{"compound": "PdSe (palladium selenide)", "space_group": "No. 84", "method": "DFT (PBEsol)", "unit-cell parameter a [Å]": 6.719, "c [Å]": 6.918, "calculated density [g cm⁻³]": 7.884, "average nearest-neighbor distance [Å]": 2.434, "distance from palladium to the closest atom in its first coordination shell [Å]": 2.430, "longest Pd–neighbour distance in the first coordination sphere [Å]": 2.456, "experimental value": "a = 6.73, c = 6.91 Å (B34), density 7.8 g/cm³"}
{"compound": "Bi6TeSe5", "space_group": "No. 156", "system": "under biaxial strain of -1.5% in the (0001) plane", "method": "PBE+D3(BJ)", "unit-cell parameter a [Å]": 4.194, "c [Å]": 23.20, "calculated density [g cm⁻³]": 8.346, "average nearest-neighbor distance [Å]": 2.942, "distance from bismuth to the closest atom in its first coordination shell [Å]": 2.864, "longest Bi–neighbour distance in the first coordination sphere [Å]": 3.408}